Task: estimate the r2SCAN+rVV10 result for Mg2C (Fm-3m).
Answer: formation energy per atom 0.15 eV/atom

Task: estimate the r2SCAN result for cubic VTi3C3N (Pm-3m, no. 221).
Answer: formation energy per atom -1.13 eV/atom